{"formula": "Y2ScZrSb2", "sg": "P-4m2, tetragonal", "xc": "r2SCAN", "volume [Å3/atom]": 25.6}
{"formula": "AgTiI5", "sg": "I-4", "xc": "r2SCAN+rVV10", "magnetic moment per atom [μB/atom]": 0.00}
{"formula": "Na2InNpO6", "sg": "P21/c, monoclinic", "xc": "r2SCAN", "K0 [GPa]": 96}
{"formula": "Na2ThTi3O9", "sg": "Pnma, orthorhombic", "xc": "r2SCAN", "calculated electronic band gap [eV]": 1.62}
{"formula": "CsBrCl4", "sg": "C2/m, monoclinic", "xc": "evGW0 from r2SCAN", "evGW0 direct band gap [eV]": 5.21}
{"formula": "Tl2MnVI6", "sg": "R-3", "xc": "r2SCAN+U, averaged at 300 K", "average hole effective mass [m₀]": 4.40}
{"formula": "Sb2TeI2O15", "sg": "R3c, rhombohedral", "xc": "HSE06", "calculated lowest direct bandgap [eV]": 2.76}
{"formula": "PdPtTe3", "sg": "R-3m, rhombohedral", "xc": "rev-vdW-DF2", "magnetic moment per atom [μB/atom]": 0.00}